[HSE06] ε-MoO3: computed band gap = 3.32 eV; vs expt.: MoO3 (α, orthorhombic): band gap 3.0 eV (bulk, approximate value)
[r²SCAN] SrCaSi2N4 (P-1): computed band gap = 3.82 eV